Simulation summary

At the r²SCAN+U+rVV10 level, monoclinic Co3O5Zr [P2_1/c] shows an E_f of -2.04 eV atom⁻¹.

At the r²SCAN level, Cr4Ga17Ge4 [I4/m] shows a magnetization M of 0.00 μB/atom.

At the r²SCAN level, monoclinic CuGa3O6 [P2/c] shows a crystallographic density D_x of 6.39 g/cm^3, an energy relative to competing phases of 35 meV/atom and a cohesive energy per atom of 4.63 eV atom⁻¹.

According to r²SCAN, Sc3Ir3SiP2 [P-62m] has a magnetization M of 0.00 μB/atom.

According to r²SCAN, monoclinic CoNi2S6 [P2_1/c] (remark: the magnetic order is undecided) has a magnetization M of 0.00 μB/atom.

At the r²SCAN level, monoclinic Ni5Pt2 [C2/m] shows a magnetization M of 0.67 μB/atom.

According to HSE, alpha-As2Te3 has a computed minimum direct band gap of 0.91 eV, a bandgap calculated with spin–orbit coupling (SOC) of 0.65 eV, a crystallographic density D_x of 5.85 g/cm^3 and an energy relative to competing phases of 6 meV/atom. Experiment gives As2Te3 (C2/m) a band gap of 1.0 eV (298 K) and a density of 6.25 g/cm³ (monoclinic).

At the r²SCAN+rVV10 level, monoclinic S6Te2 [P2_1/c] shows a magnetization M of 0.00 μB/atom.